Calculated properties

We ran PBEsol+DMFT on a (110) surface slab of MnSc2Mg2S6 (about 10 Å thick (on the ordered crystal's own axes), with O for the outermost S) and found that its largest screened d-shell local moment in the paramagnetic phase is 4.775 Bohr magnetons and its max. d-shell μ_inst is 4.799 Bohr magnetons.

We ran r²SCAN on orthorhombic AgUCsSe3(110) surface (space group Cmcm) (4.0 Å film) and found that its max. atomic spin moment ms is 2.063 Bohr magnetons.

We ran rVV10 on a 2D slab of monoclinic Sn3Nb2S6Se4 (space group Cm) (1 layer) and found that its ionization potential is 5.80 eV.

We ran r²SCAN on a neutral Al vacancy in Ba2CaPt7Al2 (space group R-3m) (48-atom cell) and found that its average outward movement of the atoms coordinating the defect site is -0.066 Å and its maximum host-atom displacement Δr_max is 0.240 Å.